compound; space group; system; theory; result
CsCuSe2Zn; Cmme; -; GW (G0W0 from PBEsol); "computed maximum bandgap in the neighbourhood of the Fermi energy 2.972 eV; computed energy gap between occupied and unoccupied states 2.972 eV"
Cd2O4Sn(100) surface; C2/m; t_film = 10.0 Å; mBEEF; E_vac − E_CBM 4.86 eV